ωB97M-V/SMD//B3LYP-D4 predicts that TS2 for H$_3$O⁺-promoted hydrolytic cleavage of the Ge–Si bond of Ge(SiH$_3$)$_3$–SiH$_3$, a cluster model of SiGe, in water (3 further explicit waters, etchant at 1 mol/L, dissociative path; at this point: Ge-O forms) has a Ge-Si Wiberg bond order (bond to the leaving group) of 0.10, an intrinsic atomic orbital charge on the central Ge of 0.22 e, an intrinsic atomic orbital charge on the leaving Si of 0.70 e and a Ge-O Wiberg bond order (forming bond) of 0.13.
r²SCAN predicts that a vacancy on an O site near the interface of SiO$_2$ with polar-face 4H-SiC (structure model 3) (4.4 Å into the amorphous SiO2 from interface 2, the C face, (000-1), of 4H-SiC against SiO2, at a site bonded to 2 Si) (remark: one site in one model; the same calculation in HSE06 missed its lab check) has an effective correlation energy U (charge +1) of -1.87 eV.
RPBE on r2SCAN geometries gives gallium diffusion via vacancies in RuSi (space group Pm$\bar{3}$m, #221) (on Si's site, paired with a vacancy of Si) (remark: the same calculation in r2SCAN missed its lab check; may not be converged with the cell's size) an activation energy of diffusion at a fixed vacancy concentration of 1.75 eV.
HSE06 ΔSCF predicts that an Al atom (bonded to 4 O at 1.79 to 1.91 Å and 1 Cl at 2.32 Å; bonded to the added Cl; 2.1 Å into the amorphous Al2O3 from the interface) at an As dangling bond (backed by two Ga) with added Cl (charge 0; 0.5 Å into the GaAs from the interface) in a stack of Al$_2$O$_3$/As-terminated GaAs(001) (remark: atoms' shifts narrowly missed their lab check; one small model of the interface; the passivant doesn't stay bonded at the defect; the defect has rebonded away from its first site; the frozen core made Al's shifts 12% off in test molecules) has a core-level Al 2p binding-energy shift (relative to the mean line inside the amorphous Al2O3 without the defect) of -0.15 eV.
r2SCAN on HSE06 geometries gives C on B's site next to a vacancy of N in BN (space group F-43m) (charge +1, spin 1/2, about C3v symmetry, nucleus: N with 4 B at 1.52 to 1.57 Å, 4.09 Å from the atom with the most spin, mean of 3 alike) (remark: in a test radical the isotropic part was over 25% off the all-electron value) an isotropic ¹⁴N hyperfine coupling a of 4.34 MHz and an axial ¹⁴N hyperfine coupling b (A∥ = a + 2b) of 0.96 MHz.
HSE gives the Sc$_\text{Hf}$ defect in HfSiO$_4$ (space group I4$_1$/amd, #141) (charge 0, spin 1/2, about C1 symmetry, nucleus: O with 1 Si at 1.67 Å, 1 Hf at 2.16 Å and 1 Sc at 2.71 Å, with the most spin) (remark: a lower, rearranged state exists) an isotropic ¹⁷O hyperfine coupling a of -49.4 MHz, an axial ¹⁷O hyperfine coupling b (A∥ = a + 2b) of -105 MHz, a quadrupole coupling eQVzz/h of ¹⁷O of -11.6 MHz, a field-gradient asymmetry η of 0.69, a net spin on the atom (in its Voronoi cell) of 0.669 electrons and a net s spin on the atom (in its PAW sphere) of 0.011 electrons.
HSE06 on r2SCAN geometries gives an H atom (of a hydroxyl; nearest O at 0.976 and 1.94 Å; its O has Zn at 2.06 Å (which has 4 O), Zn at 2.14 Å (5 O), Zn at 2.15 Å (4 O)) at interstitial H (charge -1; as a hydroxyl; nearest metals Zn at 2.4 Å, Zn at 2.5 Å, Zn at 2.7 Å, Zn at 2.8 Å and In at 2.8 Å) in amorphous oxide of In and Zn in the atomic ratio 1:5 (remark: such values missed their lab check, which had only other elements; a learned potential made the glass; it may ionize in a larger cell; metals trap two of the electrons, and in HSE06 such forms are almost never as stable as charge +1; includes a lasting rearrangement of the glass) a quadrupole coupling C_Q of ²H of 0.260 MHz and a field-gradient asymmetry η of 0.03.
r2SCAN+rVV10 gives the reaction GeH3SiH3(g) → GeH2SiH3* + H* (dissociative adsorption) at the two atoms of one dimer (bare Si and bare Si) on otherwise Cl-covered Si(001)-2×1 (2.36 nm² cell) a length of the new Ge-Si bond in the product of 2.40 Å and a length of the new H-Si bond in the product of 1.49 Å.